IrCl(CO)3(ads) on (Al,Ir)-terminated IrAl(110) with Cl preadsorbed at 5.9 nm⁻², simulation cell of 1.02 nm² in the surface plane by rev-vdW-DF2 (remark: the layer rearranges into a higher form than its reference, and a lower one may exist; an adsorbed state may be short-lived) → shortest interfacial Ir–Al bond, adsorbate Ir to surface Al 2.52 Å, shortest Ir(adsorbate)–Ir(surface) bond length 2.87 Å, shortest interfacial C–Ir bond, adsorbate C to surface Ir 2.04 Å, shortest interfacial Cl–Ir bond, adsorbate Cl to surface Ir 2.54 Å, shortest interfacial Cl–Al bond, adsorbate Cl to surface Al 2.58 Å, longest intra-adsorbate Ir-C bond length 2.02 Å